Calculated properties

When a Ga atom (bonded to 4 O; 2.88 Å from the defect) at interstitial H (charge -1; as a hydroxyl; nearest metals Ga at 2.2 Å, Zn at 2.4 Å, Zn at 2.5 Å, Ga at 2.5 Å and Zn at 2.6 Å) in amorphous In-Ga-Zn-O (In:Ga:Zn = 1:2:1) is calculated with HSE06 on r2SCAN geometries (remark: such values missed their lab check; a learned potential made the glass; metals trap two of the electrons, and in HSE06 such forms are almost never as stable as charge +1; includes a lasting rearrangement of the glass), the ⁷¹Ga quadrupolar coupling constant C_Q is 21.3 MHz.
When a Ga atom (bonded to 4 O; 2.98 Å from the defect) at an O vacancy (charge 0; the missing O was bonded to 2 Ga and 1 Zn; nearest metals Zn at 1.4 Å, Ga at 1.7 Å, Ga at 3.0 Å, Ga at 3.1 Å and Ga at 3.4 Å) in amorphous oxide of Ga and Zn in the atomic ratio 1:1 is calculated with r²SCAN (remark: such values missed their lab check; a learned potential made the glass; the sign means little, as η is near 1), the ⁷¹Ga quadrupolar coupling constant C_Q is 14.0 MHz and the EFG tensor asymmetry is 0.98.
When sulfur at the oxygen position adjacent to sulfur at the oxygen position in alpha-quartz SiO2 (ground-state structure at each charge state q) is calculated with HSE (remark: depends on the cell's size; not checked against measurements), the change in charged-state formation energy at EF = VBM, q = +2, hydrostatic ΔV/V = -1.5% is 43 meV, the change in charged-state formation energy at EF = VBM, q = +2, hydrostatic ΔV/V = +1.5% is -26 meV, the E_form(ε_biax = -2%) − E_form(ε_biax = 0), (001) plane, q = +2, EF = EV is 207 meV, the E_form(ε_biax = +2%) − E_form(ε_biax = 0), (001) plane, q = +2, EF = EV is -108 meV, the change in defect formation energy at -1% strain under uniaxial stress along [100] for charge state +2, most favorable orientation, Fermi level at the VBM is 46 meV and the change in defect formation energy at +1% strain under uniaxial stress along [100] for charge state +2, most favorable orientation, Fermi level at the VBM is -14 meV.
When a carbon interstitial defect in Nb2N (P-31m) (another low-lying site, C displaces N and occupies its site, adjacent to 6 Nb (host N off the lattice sites), 0.03 Å from the nearest ideal N site) is calculated with RPBE on rescaled r2SCAN geometries (remark: not checked against measurements; the lowest interstitial has a host atom off its site, which may take a high barrier to reach), the relative energy above the r2SCAN lowest-energy site, where C has 6 Nb nearest neighbors and host N atoms are relaxed off their lattice sites, no ZPE is 0.06 eV.
We ran HISS on a V_N–O pair near the Si3N4/Al0.25Ga0.75N heterointerface on the polar faces (in the Al0.25Ga0.75N layer, 3.9 Å from its metal-polar (0001) boundary with Si3N4 (interface 1)) (remark: one site in one model; shallow levels aren't counted) and found that its lowest-energy charge state with the Fermi level at the Al0.25Ga0.75N valence band edge is 1 e and its most stable defect charge when the Fermi energy is at the bottom of the Al0.25Ga0.75N conduction band is -1 e.
We ran r²SCAN on Mo on Ga's site in zinc-blende GaAs (F-43m) (charge -1) and found that its q_Bader(As) averaged over 4 atoms 2.4 Å from the defect center is -0.66 e and its q_Bader(Ga) averaged over 11 atoms 4.0 Å from the defect center is 0.64 e.
When an O atom (bonded to 3 Ga; 3.91 Å from the defect) at an O vacancy holding one H (charge -1; as H on metal; the missing O was bonded to 1 In, 2 Ga and 1 Zn; nearest metals In at 1.6 Å, Ga at 2.0 Å, Ga at 2.1 Å, Zn at 2.7 Å and Ga at 3.5 Å) in amorphous In-Ga-Zn-O (In:Ga:Zn = 2:3:1) is calculated with LAK on r2SCAN geometries (remark: such values missed their lab check; a learned potential made the glass; it may ionize in a larger cell; metals trap two of the electrons, and in HSE06 such forms are almost never as stable as charge +1), the ¹⁷O NMR quadrupolar coupling parameter C_Q is 5.03 MHz.
When the sublimation 1/3 Al3(C5Me5)3H6(s) → AlC10H17(g) (molecular crystal, Pna2₁ (No. 33), 4 formula units per cell) is calculated with r2SCAN+rVV10//rev-vdW-DF2 (remark: the same calculation in rev-vdW-DF2 missed its lab check on differences between like compounds), the static sublimation energy without vibrational contributions is 130.1 kJ mol⁻¹ and the ΔH_sub(298 K) estimated as ΔE_static − 2RT is 125.1 kJ mol⁻¹.
We ran HSE06 on r2SCAN geometries on an O atom (bonded to 3 Ga; 2.74 Å from the defect) at interstitial H (charge +1; as a hydroxyl; nearest metals Ga at 2.3 Å, Ga at 2.4 Å, Ga at 2.7 Å, Ga at 2.9 Å and Ga at 3.1 Å) in amorphous oxide of Ga and Zn in the atomic ratio 5:1 (remark: such values missed their lab check; a learned potential made the glass) and found that its ¹⁷O NMR quadrupolar coupling parameter C_Q is 5.46 MHz.
When a knocked-on tellurium atom in Sb2Te3 (tetradymite, CN = 6 (Sb), 140-atom cell, T = 0 K, r2SCAN+rVV10 cell parameters, knock-on direction ≈3° off [11-20] and 45° off the line to a bonded neighbour, straight path missing the Te atom 4.3 Å ahead by 0.2 Å) is calculated with r2SCAN molecular dynamics (remark: not checked against measurements; may depend on the cell's size, as an interstitial ended nearer an image of its vacancy), the total formation energy of the relaxed defects left by a recoil of 22.6 eV is 3.93 eV.
When Cl migration by the interstitial mechanism in TiB2 (P6/mmm) (in the slowest direction, along [001]) is calculated with RPBE + harmonic transition-state theory on rescaled r2SCAN geometries and vibrations (remark: not checked against measurements; the barrier for three-dimensional diffusion is at rougher settings; one hop wasn't confirmed by a DFT saddle, so a barrier may be higher; most of the impurity would be trapped at vacancies, so a measured diffusivity would be lower), the common logarithm of the diffusion constant in m² s⁻¹ at 100 °C is -34.4, the common logarithm of the diffusion constant in m² s⁻¹ at 400 °C is -21.8, the common logarithm of the diffusion constant in m² s⁻¹ at 800 °C is -15.9, the activation energy for diffusion from the Arrhenius slope at 400 °C is 2.09 eV and the log10 D0 (D0 in m²/s, T = 400 °C) is -6.1.
We ran r2SCAN+rVV10 on r2SCAN geometries on one impact of a neutral 25 eV Ar atom on partially Cl-substituted H–Si(111), one H per top Si atom before 5.2 H→Cl exchanges per nm² (normal incidence, impact parameter 1.16 Å to Cl (2.0 Å above the top) and 1.16 Å to Si (0.1 Å below the top), slab at 0 K) (remark: not checked against measurements; one trajectory, not a mean) and found that its net energy change of the relaxed slab plus any departed species at rest, relative to the pristine slab and the free projectile is 4.23 eV.
When lithium at the silicon position in TiSi (Pnma) is calculated with RPBE on r2SCAN geometries (remark: not checked against measurements), the dissolution energy of Li with elemental bulk Li and Si as reference states is 1.98 eV.
When vacancy-assisted tantalum migration in MoC (P-6m2) (replacing molybdenum, with a molybdenum-site vacancy as its partner) is calculated with r²SCAN (remark: this method missed its lab check), the extrinsic diffusion activation energy (fixed vacancy concentration) is 2.82 eV.
We ran r2SCAN+rVV10 on rev-vdW-DF2 geometries on an ordered monolayer of the silanetriol C4H12O3Si (O-H* + R-Si(OH)3 → O-Si(OH)2R* + H2O, R = butyl) on 4H-polytype SiC(0001) with every topmost Si atom bearing one OH (molecular coverage 4.07 nm⁻², 1 per periodic cell) (remark: this kind of calculation missed its lab check; on the hexagonally stacked one of this polytype's two terraces; such changes were mostly too negative; the silanes aren't cross-linked; the uncoated slab has two close forms, which differ in work function) and found that its coating-induced vacuum level shift without band bending is 0.84 eV.
When a Si₂Ge≡Ge• centre near the SiO2/relaxed Si0.25Ge0.75(001) interface (1.4 Å into the Si0.25Ge0.75 from interface 1, total charge 0, reaction: Ge• + HCl → Ge-Cl + H) is calculated with HISS + transition-state theory with a kT/h prefactor (remark: one path at one site in one model; the released atom ends up bonded, not free; not checked against measurements), the log10 of the zero-point-energy-corrected forward reaction frequency in Hz (s⁻¹) at 125 °C is 0.6, the log10 of the zero-point-energy-corrected forward reaction frequency in Hz (s⁻¹) at 400 °C is 5.9, the log10 of the ZPE-corrected reverse rate constant in s⁻¹ at 125 °C is -1.2 and the log10 of the ZPE-corrected reverse rate constant in s⁻¹ at 400 °C is 4.8.
When a single N atom inserted into amorphous Al60Ti40 (ensemble average over cells, strongest binding site half occupied when equilibrated with ideal N2 gas) is calculated with r²SCAN (remark: not checked against measurements; a learned potential made the glass), the lg(p_gas/bar) at 25 °C is -91.9, the lg(p_gas/bar) at 100 °C is -71.6 and the lg(p_gas/bar) at 400 °C is -35.8.
We ran HSE on chlorine at the tellurium position in zinc blende ZnTe (N↑ − N↓ equivalent to 1 μB at q = 0 and 0 μB at q = -1) (remark: one charge is never the lowest (negative U); from an extrapolated curve; such values missed their lab check) and found that its relaxation energy in charge state -1, from the equilibrium geometry of charge state 0 is 1.66 eV.
When bis(cyclopentadienyl)magnesium adsorbed on a bare Cu(100) slab (not dissociated, surface concentration 0.99E14 cm-2) is calculated with r2SCAN+rVV10 (remark: this method missed its lab check; at best metastable, as a reacted form is lower in r2SCAN+rVV10), the E_slab+ads − E_slab − E_ads,free is -1.07 eV.
When polar orthorhombic (Pca21) HfO2 with Y on 12.5% of the cation sites and Mo on 6.25% of the cation sites (stress-free, single Hf26Y4Mo2O64 special quasirandom structure, lowest-barrier path found without constraints for polarization reversal in 32 formula units) is calculated with LDA (remark: not checked against measurements; the saddle is unconfirmed; its saddle is one of uniform reversal), the ferroelectric switching energy barrier is 32.0 meV per formula unit.
We ran r2SCAN+rVV10 on the reaction Fe(CO)5 → Fe(CO)4* + CO (neutral ligand's displacement) on hydroxylated α-Al2O3(0001), with 15.3 bridging OH per nm² (1.37 nm² cell) and found that its q_Bader of the reacting O atom at the TS is -1.46 e, its q_Bader of the reacting Fe atom at the TS is 0.86 e and its q_Bader of the reacting C atom at the TS is 1.15 e.
We ran r²SCAN on a Ga atom (bonded to 4 O; 3.38 Å from the defect) at an O vacancy (charge 0; the missing O was bonded to 2 Ga and 1 Zn; nearest metals Zn at 1.5 Å, Ga at 1.6 Å, Ga at 1.8 Å, Ga at 3.1 Å and Ga at 3.3 Å) in amorphous oxide of Ga and Zn in the atomic ratio 2:1 (remark: such values missed their lab check; a learned potential made the glass) and found that its ⁷¹Ga quadrupolar coupling constant C_Q is 12.8 MHz and its EFG tensor asymmetry is 0.43.
When dissociation of adsorbed COOH into CO2* and H* on Al-terminated ZrAl3(110) (D0₂₃ structure) is calculated with r2SCAN+rVV10//rev-vdW-DF2 (remark: the same calculation in rev-vdW-DF2 missed its lab check), the forward barrier Ea,fwd, referenced to the adsorbed reactant is 1.36 eV.
We ran transition-state theory on PBEsol on one adsorbed tantalum atom at a step with a triangular microfacet (B type) on the (111) surface of palladium (remark: the same calculation in r2SCAN+rVV10 missed its lab check on barriers; the adatom is metastable, as it's lower once it enters or rearranges the surface; the program warned about an electronic state; the prefactor is assumed, and may be tenfold off) and found that its k_edge per path for hopping along the step foot (T = 25 °C) is 3e+06 s⁻¹, its k_edge per path for hopping along the step foot (T = 100 °C) is 6.9e+07 s⁻¹, its k_edge per path for hopping along the step foot (T = 250 °C) is 2.7e+09 s⁻¹ and its k_edge per path for hopping along the step foot (T = 400 °C) is 2.2e+10 s⁻¹.